DFT results

* uncovered (110) face of tantalum, N atom (in C6H18HfN3; bonded to 2 C and Hf, and to Ta of the surface; one of 2 alike) of the adsorbed product of the step Hf(NMe2)4 → Hf(NMe2)3* + NMe2*, coverage 0.81 per nm²: RPBE ΔSCF on r²SCAN+rVV10 geometries (remark: not checked against measurements; the product may have lower forms) vacuum-referenced N 1s binding-energy shift (work function of the adsorbate-free surface added) vs. N bonded to 2 C and Hf in gas-phase tetrakis(dimethylamino)hafnium 0.47 eV